First-principles data

1. Cs2IF (space group #166): DFT-r2SCAN density 4.28 g/cm³, energy above competing phases 81 meV/atom, cohesive energy 3.12 eV/atom
2. Zr2PtSb4 (space group #11): r2SCAN+rVV10 formation energy -0.67 eV/atom
3. GeTaN3 (space group #12): DFT-r2SCAN formation energy -0.67 eV/atom
4. TiAu2 (space group #139): PBEsol+DMFT at 600 K with a fixed double counting, paramagnetic paramagnet's gap by DMFT 0.0 eV, mass enhancement by DMFT 1.49, electronic heat capacity coefficient γ by DMFT, per formula unit 6.9 mJ/(mol K²), largest instantaneous local moment along one axis by DMFT 1.69 μB, paramagnet's largest lasting local moment along one axis by DMFT 0.42 μB
5. Zn2Sc2S5 (space group #8): r2SCAN+rVV10 density 3.46 g/cm³, energy above competing phases 17 meV/atom, cohesive energy 4.67 eV/atom
6. RbLiCl2 (space group Cmcm): r2SCAN0 volume 26.6 Å³/atom
7. MoFe3Au3ZnSn (space group #99): DFT-r2SCAN (remark: the magnetic order is undecided) net magnetic moment 0.90 μB/atom
8. Mn2IrAl (space group #6): DFT-r2SCAN formation energy -0.48 eV/atom